Fe2Al3Si (space group Fd-3m)
functional: r²SCAN
incompressibility: 135 GPa